Simulation summary

- strontium tin oxide SrSn2O3 (Pnma): DD-r2SCANH with spin-orbit coupling smallest vertical gap relative to the band gap E_g, both from DD-r2SCANH 0.34 eV
- magnesium zirconium trioxide (R3c): DD-r2SCANH with spin-orbit coupling smallest vertical gap relative to the band gap E_g, both from DD-r2SCANH 0.00 eV
- lithiotantite (LiTa3O8): DD-r2SCANH with spin-orbit coupling smallest vertical gap relative to the band gap E_g, both from DD-r2SCANH 0.07 eV
- ordered inverse spinel dizinc stannate (P4122): DD-r2SCANH with spin-orbit coupling smallest vertical gap relative to the band gap E_g, both from DD-r2SCANH 0.00 eV
- niobium vanadium oxide NbV3O10 (P-4m2): DD-r2SCANH with spin-orbit coupling smallest vertical gap relative to the band gap E_g, both from DD-r2SCANH 0.00 eV
- strontium hafnium oxide Sr6HfO8 (Fm-3m): DD-r2SCANH with spin-orbit coupling smallest vertical gap relative to the band gap E_g, both from DD-r2SCANH 0.00 eV
- Sr3Sn2O7 (Cmcm): DD-r2SCANH with spin-orbit coupling smallest vertical gap relative to the band gap E_g, both from DD-r2SCANH 0.13 eV
- indium gallium oxide InGa3O6 (Cm): DD-r2SCANH with spin-orbit coupling smallest vertical gap relative to the band gap E_g, both from DD-r2SCANH 0.28 eV
- Nd3IO7 (C2221): DD-r2SCANH (remark: 4f levels left out) smallest vertical gap relative to the band gap E_g, both from DD-r2SCANH 0.06 eV
- SnSiO3 (P2/c): DD-r2SCANH with spin-orbit coupling smallest vertical gap relative to the band gap E_g, both from DD-r2SCANH 0.00 eV
- Ra3SiO5 (I4/mcm): DD-r2SCANH with spin-orbit coupling smallest vertical gap relative to the band gap E_g, both from DD-r2SCANH 0.00 eV
- gamma-Ba4Ta2O9 (P63/m): DD-r2SCANH with spin-orbit coupling smallest vertical gap relative to the band gap E_g, both from DD-r2SCANH 0.04 eV